First-principles data

* Mg₃NiO₄ in Pm-3m, cubic: r2SCAN+U+rVV10 formation energy per atom -2.6 eV/atom
* KBaSrLaTi₄O₁₂ in Amm2, orthorhombic: HSE06 formation energy per atom -3.2 eV/atom
* Tl₂Mg₁₅Be₁₅S₃₂ in P-4, tetragonal: r2SCANh formation energy per atom -1.3 eV/atom
* La31SnO32Se8S16 in Cm: r2SCAN formation energy per atom -3.1 eV/atom
* Nd3SbTe3 in P213: r2SCAN+rVV10 formation energy per atom -1.6 eV/atom
* Ag₈In₈AsTe₇S₇At in P1, triclinic, spin-paired calculation: HSEsol formation energy per atom -0.4 eV/atom
* CrAu₄Al in Pmmm, orthorhombic: r2SCAN formation energy per atom -0.2 eV/atom
* AlTaO4 in I41md: HSE06 formation energy per atom -3.0 eV/atom
* orthorhombic germanium monoselenide: vdW-DF-cx formation energy per atom -0.2 eV/atom [experimental value: formation enthalpy -50.3 kJ/mol (298.15 K)]
* SnV₂Br₆ in P321, trigonal: r2SCAN+rVV10 formation energy per atom -1.0 eV/atom
* Ta₆Ga₂Ge₉As in C2, monoclinic: r2SCAN formation energy per atom -0.2 eV/atom
* SrCo2F6 in Cm: r2SCAN formation energy per atom -2.8 eV/atom
* CsLi₂Zn₁₀Al₃ in P-62m, hexagonal: r2SCAN+rVV10 formation energy per atom 0.0 eV/atom
* Ir2CuB2 in P-3m1: r2SCAN formation energy per atom -0.1 eV/atom
* CeTe₂I₂ in C2/m, monoclinic: r2SCAN+rVV10 formation energy per atom -1.1 eV/atom
* Na₂Pb₅Cl₁₂ in C2/m, monoclinic: r2SCAN+rVV10 formation energy per atom -1.5 eV/atom
* Sc₄Zr₉S₂₄ in Cm, monoclinic: r2SCAN+rVV10 formation energy per atom -1.9 eV/atom
* Fe₂N (diiron nitride) in Pnnm, orthorhombic: r2SCAN formation energy per atom 0.0 eV/atom [experimental value: Fe2N (phase not stated): formation enthalpy -3.762 kJ/mol (298 K)]
* La₂Al₂O in Fd-3m, cubic: r2SCAN formation energy per atom -1.5 eV/atom
* PtIn in P213: r2SCAN formation energy per atom -0.5 eV/atom
* Ag (elemental silver) in P-31m, trigonal: r2SCAN+rVV10 formation energy per atom 0.1 eV/atom
* PdGe (palladium monogermanide) in Cmcm, orthorhombic: r2SCAN formation energy per atom -0.2 eV/atom
* KTiAs₂ in P6₃/mmc, hexagonal: r2SCAN formation energy per atom -0.7 eV/atom
* ST12 germanium: r2SCAN formation energy per atom 0.2 eV/atom